First-principles data

fcc Cu(111) / Pnma Ru2Si(010) junction, stack given from the bottom upwards, 20:3 matched surface cells, coherency strain up to 1.8%, azimuthal misorientation 2° between successive crystals' close-packed rows / LAK + Landauer transport (remark: the same calculation in r2SCAN missed its lab check on sharp joins of pure metals; an idealized interface) / resistance–area product (RA): 1.18 fΩ m² / mean electron reflectivity seen from the lower Cu: 60.4 % / mean backscattering probability for electrons from the upper Ru2Si: 43.6 % / conductance per area from the Landauer formula: 0.4416 ×10¹⁵ S/m²